Crystal & Case & Theory & Remark & Binding energy of occupied level 5, counted from the highest, with levels of like energy grouped [eV] & Binding energy of occupied level 6, counted from the highest, with levels of like energy grouped [eV] & Binding energy of occupied level 7, counted from the highest, with levels of like energy grouped [eV] \\
\hline
gaseous POF & name: fluorooxophosphorus & G0W0@ωB97X-D3(BJ)//ωB97X-D3(BJ) & not checked against measurements & 20.8 & 31.9 & 38.7 \\